Calculated properties

Ruddlesden-Popper-type Ba4Zr3O10, (001) film at +2% biaxial strain, space group Cmce, the ideal Ruddlesden-Popper cell's axes a ≤ b, single domain at 0 K and fixed strain
functional: PBEsol
remark: not checked against measurements; its symmetry isn't settled
permittivity between fields of ±1 MV/cm (normal to the film): 26.1
polarization induced by 1 MV/cm (normal to the film): 2.22 μC/cm²
energy density stored at 1 MV/cm (normal to the film): 1.11 J/cm³

TiO2 in the rutile structure with Ti partially replaced by In and Ta (1 and 1, respectively, in 16 formula units), Cm symmetry, lowest in energy of the configurations tested, zero-stress cell, axes as in ideal rutile (a ≤ b), single domain at constant strain and 0 K
functional: LDA
remark: the same calculation in r2SCAN+rVV10 missed its lab check; the rutile cell can't hold a distortion that may lower it; functionals disagree on how polar it is; the cell is polar, so this may be a frozen ferroelectric's response; undoped rutile TiO2 comes out much too soft
permittivity between fields of ±1 MV/cm (along b): 168
polarization induced by 1 MV/cm (along b, in the stiffer sense): 14.55 μC/cm²
energy density stored at 1 MV/cm (along b, in the stiffer sense): 6.35 J/cm³
polarization induced by 1 MV/cm (along b, in the softer sense): 14.96 μC/cm²
energy density stored at 1 MV/cm (along b, in the softer sense): 6.61 J/cm³

perovskite CaTiO3:Mg,W (1 Mg_Ti + 1 W_Ti per 8 f.u.), lowest-energy config. found, stress = 0, SG P1, pseudocubic a ≤ b ≤ c, single domain, 0 K, const. strain
functional: LDA
remark: the same calculation in r2SCAN+rVV10 missed its lab check; the cell is polar, so this may be a frozen ferroelectric's response; r2SCAN+rVV10 overestimates undoped CaTiO3's permittivity
permittivity between fields of ±1 MV/cm (along b): 112
polarization induced by 1 MV/cm (along b, in the stiffer sense): 9.79 μC/cm²
energy density stored at 1 MV/cm (along b, in the stiffer sense): 4.32 J/cm³
polarization induced by 1 MV/cm (along b, in the softer sense): 9.79 μC/cm²
energy density stored at 1 MV/cm (along b, in the softer sense): 4.35 J/cm³

anatase TiO2 co-doped with 1 Al and 1 V on Ti sites per 16 formula units, most stable arrangement found, zero stress, space-group symmetry Pm, ideal anatase cell axes ordered a ≤ b, clamped single domain, 0 K
functional: PBEsol
remark: the same calculation in r2SCAN+rVV10 missed its lab check; the cell is polar, so this may be a frozen ferroelectric's response
permittivity between fields of ±1 MV/cm (along a): 64.6
polarization induced by 1 MV/cm (along a): 5.63 μC/cm²
energy density stored at 1 MV/cm (along a): 2.74 J/cm³

In/Cl co-substituted rutile TiO2 (1 Ti-site In and 1 O-site Cl per 16 f.u.), Cm symmetry, lowest in energy of the configurations tested, zero-stress cell, axes as in ideal rutile (a ≤ b), single domain at constant strain and 0 K
functional: PBEsol
remark: the same calculation in r2SCAN+rVV10 missed its lab check; the rutile cell can't hold a distortion that may lower it; the cell is polar, so this may be a frozen ferroelectric's response; undoped rutile TiO2 comes out much too soft
permittivity between fields of ±1 MV/cm (along c): 274
polarization induced by 1 MV/cm (along c): 24.15 μC/cm²
energy density stored at 1 MV/cm (along c): 9.65 J/cm³